Within r2SCAN+rVV10, defect chalcopyrite ZnGa2Te4 (#82) is found to have an elastic stiffness constant C11 of 56.4 GPa, an elastic stiffness constant C12 of 25.8 GPa, an elastic stiffness constant C13 of 28.5 GPa, an elastic stiffness constant C33 of 58.5 GPa, an elastic stiffness constant C44 of 31.6 GPa and an elastic stiffness constant C66 of 30.7 GPa. C7H5Cl2FN2O3 (#2) was studied in r2SCAN+rVV10, where its elastic stiffness constant C45 equals -0.3 GPa, its elastic stiffness constant C46 equals -1.3 GPa and its elastic stiffness constant C56 equals -4.4 GPa. BaPbSi2O6 (#63) was studied in r2SCAN, where its elastic stiffness constant C44 equals 35.8 GPa, its elastic stiffness constant C55 equals 30.6 GPa and its elastic stiffness constant C66 equals 16.9 GPa. Within r2SCAN, Ba2Cu(BO3)2 (C2/m) is found to have an elastic stiffness constant C44 of 31.4 GPa, an elastic stiffness constant C55 of 22.8 GPa, an elastic stiffness constant C66 of 13.6 GPa, an elastic stiffness constant C15 of 13.2 GPa, an elastic stiffness constant C25 of 1.6 GPa and an elastic stiffness constant C35 of 9.4 GPa. AgSiTeO6 (#15) was studied in r2SCAN, where its elastic stiffness constant C44 equals 36.4 GPa, its elastic stiffness constant C55 equals 25.7 GPa, its elastic stiffness constant C66 equals 82.0 GPa, its elastic stiffness constant C15 equals 2.5 GPa, its elastic stiffness constant C25 equals 0.9 GPa and its elastic stiffness constant C35 equals 8.4 GPa. Zr3Pt4 (R-3) was studied in r2SCAN, where its elastic stiffness constant C15 equals 5.0 GPa. Y2MgAu4Al3 (#115) was studied in r2SCAN, where its elastic stiffness constant C11 equals 139 GPa, its elastic stiffness constant C12 equals 70.2 GPa, its elastic stiffness constant C13 equals 88.1 GPa, its elastic stiffness constant C33 equals 143 GPa, its elastic stiffness constant C44 equals 31.2 GPa and its elastic stiffness constant C66 equals 31.1 GPa. Within r2SCAN, Ta2Nb3B6 (#65) is found to have an elastic stiffness constant C44 of 246 GPa, an elastic stiffness constant C55 of 260 GPa and an elastic stiffness constant C66 of 209 GPa. orthorhombic perovskite CaVO3 was studied in r2SCAN+U, where its elastic stiffness constant C44 equals 92.9 GPa, its elastic stiffness constant C55 equals 123 GPa and its elastic stiffness constant C66 equals 114 GPa. HfZrO4 (P21/c) was studied in r2SCAN, where its elastic stiffness constant C11 equals 329 GPa, its elastic stiffness constant C12 equals 179 GPa, its elastic stiffness constant C13 equals 158 GPa, its elastic stiffness constant C22 equals 273 GPa, its elastic stiffness constant C23 equals 164 GPa and its elastic stiffness constant C33 equals 408 GPa. Sr8ZnGa2 (#12) was studied in r2SCAN, where its elastic stiffness constant C46 equals 0.9 GPa. Pd2RhSn (P4/mmm) was studied in r2SCAN, where its elastic stiffness constant C11 equals 234 GPa, its elastic stiffness constant C12 equals 169 GPa, its elastic stiffness constant C13 equals 153 GPa, its elastic stiffness constant C33 equals 241 GPa, its elastic stiffness constant C44 equals 68.5 GPa and its elastic stiffness constant C66 equals 80.9 GPa. Within r2SCAN, double perovskite Gd2ZnTiO6 is found to have an elastic stiffness constant C11 of 287 GPa, an elastic stiffness constant C12 of 134 GPa, an elastic stiffness constant C13 of 130 GPa, an elastic stiffness constant C22 of 279 GPa, an elastic stiffness constant C23 of 149 GPa and an elastic stiffness constant C33 of 252 GPa. Within r2SCAN, HgZn3S4 (P-43m) is found to have an elastic stiffness constant C11 of 95.9 GPa, an elastic stiffness constant C12 of 61.6 GPa and an elastic stiffness constant C44 of 38.6 GPa. Within r2SCAN, LaMgAu2Zn2 (#164) is found to have an elastic stiffness constant C11 of 146 GPa, an elastic stiffness constant C12 of 80.0 GPa, an elastic stiffness constant C13 of 57.6 GPa, an elastic stiffness constant C33 of 102 GPa, an elastic stiffness constant C44 of 4.7 GPa and an elastic stiffness constant C14 of 1.9 GPa. Ag3PO4 (Pmn21) was studied in r2SCAN, where its elastic stiffness constant C11 equals 111 GPa, its elastic stiffness constant C12 equals 72.9 GPa, its elastic stiffness constant C13 equals 56.6 GPa, its elastic stiffness constant C22 equals 92.0 GPa, its elastic stiffness constant C23 equals 48.8 GPa and its elastic stiffness constant C33 equals 71.2 GPa. Ca7Tl3N2 (#65) was studied in r2SCAN, where its elastic stiffness constant C44 equals 39.6 GPa, its elastic stiffness constant C55 equals 43.2 GPa and its elastic stiffness constant C66 equals 39.8 GPa. Within r2SCAN, VMoGaC (#186) is found to have an elastic stiffness constant C11 of 345 GPa, an elastic stiffness constant C12 of 94.8 GPa, an elastic stiffness constant C13 of 149 GPa, an elastic stiffness constant C33 of 312 GPa and an elastic stiffness constant C44 of 153 GPa. CH3CoNa3O7P2 (#11) was studied in r2SCAN+rVV10, where its elastic stiffness constant C46 equals 0.1 GPa. BaY2GeN4 (#63) was studied in r2SCAN, where its elastic stiffness constant C11 equals 255 GPa, its elastic stiffness constant C12 equals 65.7 GPa, its elastic stiffness constant C13 equals 63.6 GPa, its elastic stiffness constant C22 equals 271 GPa, its elastic stiffness constant C23 equals 72.3 GPa and its elastic stiffness constant C33 equals 280 GPa. Within r2SCAN, LuY15O24 (C2) is found to have an elastic stiffness constant C46 of -0.1 GPa. Sr3Pt4In2 (#12) was studied in r2SCAN, where its elastic stiffness constant C46 equals 4.3 GPa. C10H10Br2N2O3 (#2) was studied in r2SCAN+rVV10, where its elastic stiffness constant C24 equals 0.2 GPa, its elastic stiffness constant C25 equals -0.3 GPa, its elastic stiffness constant C26 equals -1.9 GPa, its elastic stiffness constant C34 equals 2.5 GPa, its elastic stiffness constant C35 equals -4.5 GPa and its elastic stiffness constant C36 equals 0.4 GPa. Within r2SCAN, Cu6GeMoS8 (#186) is found to have an elastic stiffness constant C11 of 105 GPa, an elastic stiffness constant C12 of 48.6 GPa, an elastic stiffness constant C13 of 42.7 GPa, an elastic stiffness constant C33 of 122 GPa and an elastic stiffness constant C44 of 25.6 GPa. Within r2SCAN+U, Cr2WF8 (#2) is found to have an elastic stiffness constant C24 of 0.6 GPa, an elastic stiffness constant C25 of 4.3 GPa, an elastic stiffness constant C26 of 0.7 GPa, an elastic stiffness constant C34 of -27.9 GPa, an elastic stiffness constant C35 of 3.2 GPa and an elastic stiffness constant C36 of 0.1 GPa. Within r2SCAN, FeCo (Fd-3m) is found to have an elastic stiffness constant C11 of 297 GPa, an elastic stiffness constant C12 of 149 GPa and an elastic stiffness constant C44 of 141 GPa. Pt3ZnSi5 (C2/c) was studied in r2SCAN, where its elastic stiffness constant C44 equals 41.9 GPa, its elastic stiffness constant C55 equals 24.5 GPa, its elastic stiffness constant C66 equals 42.8 GPa, its elastic stiffness constant C15 equals 12.4 GPa, its elastic stiffness constant C25 equals -2.4 GPa and its elastic stiffness constant C35 equals -11.2 GPa. Within r2SCAN, YScW2N6 (#15) is found to have an elastic stiffness constant C46 of -14.5 GPa. Within r2SCAN, CoRuP2 (#11) is found to have an elastic stiffness constant C11 of 424 GPa, an elastic stiffness constant C12 of 114 GPa, an elastic stiffness constant C13 of 126 GPa, an elastic stiffness constant C22 of 312 GPa, an elastic stiffness constant C23 of 156 GPa and an elastic stiffness constant C33 of 360 GPa. Within r2SCAN+U, Ni2FePdO6 (#146) is found to have an elastic stiffness constant C15 of -25.2 GPa. CoZn4 (#87) was studied in r2SCAN, where its elastic stiffness constant C11 equals 184 GPa, its elastic stiffness constant C12 equals 63.6 GPa, its elastic stiffness constant C13 equals 113 GPa, its elastic stiffness constant C33 equals 143 GPa, its elastic stiffness constant C44 equals 98.6 GPa and its elastic stiffness constant C66 equals 57.7 GPa. La2Rh2Al (C2/c) was studied in r2SCAN, where its elastic stiffness constant C44 equals 20.5 GPa, its elastic stiffness constant C55 equals 14.1 GPa, its elastic stiffness constant C66 equals 33.5 GPa, its elastic stiffness constant C15 equals -6.4 GPa, its elastic stiffness constant C25 equals 11.0 GPa and its elastic stiffness constant C35 equals 2.3 GPa.